Simulation summary

Q: What does r²SCAN+DMFT at 600 K with a fixed double counting give for CuFe2Sb2Ti2 [R3m] (double counting: fixed, bands: r2scan, kelvin: 600)?
A: The magnetic ions' share of the states at the poorer edge of the gap by DMFT, taken as 0 if there is no gap or a wide band sets it is 0.00 %.